According to PBEsol, Co1 Fe1 in C2/m has a ⟨dNN⟩ (Co site, 12-fold coordination) of 2.407 Å.

At the PBEsol level, Co1 Ni6 Pd2 in C2/m shows a ⟨dNN⟩ (Co site, 12-fold coordination) of 2.526 Å.

At the r²SCAN level, La2CoRu2Ni in C2/m shows a ⟨dNN⟩ (Co site, 12-fold coordination) of 2.898 Å.

According to PBEsol, Co2 Fe2 Pt3 in C2/m has a ⟨dNN⟩ (Co site, 12-fold coordination) of 2.635 Å.

At the r²SCAN level, Pt2NiCo3 in C2/m shows a ⟨dNN⟩ (Co site, 12-fold coordination) of 2.609 Å.

At the PBEsol level, Fe2Pt2CoNi2 in C2/m shows a ⟨dNN⟩ (Co site, 12-fold coordination) of 2.562 Å.

According to PBEsol, Co2 In1 in C2/m has a ⟨dNN⟩ (Co site, 12-fold coordination) of 2.639 Å.

According to PBEsol, Co7Ni3 in C2/m has a ⟨dNN⟩ (Co site, 12-fold coordination) of 2.449 Å.

According to r²SCAN, Co1 Cu5 Pt4 in C2/m has a ⟨dNN⟩ (Co site, 12-fold coordination) of 2.648 Å.

According to PBEsol, Co2 Mn2 Ni3 Pt1 in C2/m (remark: not the ground state) has a ⟨dNN⟩ (Co site, 12-fold coordination) of 2.529 Å.